a-InGaZnO4 (cooling rate 270 K/ps), O atom (bonded to 1 In, 1 Ga and 2 Zn; 3.53 Å from the defect) at interstitial H (charge +1; as a hydroxyl; nearest metals In at 2.4 Å, In at 2.6 Å, Zn at 2.8 Å, Zn at 2.8 Å and Ga at 2.8 Å); r2SCAN (remark: not checked against measurements; a learned potential made the glass; without the cell's charged background, about 0.2 eV higher per unit of positive charge; with the core hole its sign may differ); O 1s XPS binding energy shift (initial-state approximation) referenced to the mean of all O sites in the defect-free film: 0.12 eV; O 1s BE shift (initial state only, same atom, defective minus pristine): 0.03 eV